Calculations on Hf3TaMn4 (P4/mmm) with MS0 yield an average DOS within approximately ±0.4 eV of the Fermi level of 0.699 states/eV per atom, a spin polarization ratio near the Fermi energy of -30.59 % and a largest single-site spin moment (m_max) of 0.758 Bohr magnetons.

Calculations on Ca substituting for Fe (next to 4 Fe and 4 Ga) in D03 Fe3Ga (Fm-3m) (1 in 24) with GGA-PBEsol yield an average DOS within approximately ±0.4 eV of the Fermi level of 0.948 states/eV per atom, a spin polarization ratio near the Fermi energy of -30.59 % and a largest single-site spin moment (m_max) of 2.418 Bohr magnetons.

With r²SCAN, we obtain for manganese on the tungsten site (6-fold site) in Zr3W3Al2C4 (P-3m1) (1 out of 12) an average DOS within approximately ±0.4 eV of the Fermi level of 0.346 states/eV per atom, a spin polarization ratio near the Fermi energy of 5.53 %, a total magnetization of the cell of 2.917 Bohr magnetons and a largest single-site spin moment (m_max) of 2.881 Bohr magnetons.

With r²SCAN, we obtain for Y2ScInO (P4/mmm) an average DOS within approximately ±0.4 eV of the Fermi level of 0.653 states/eV per atom.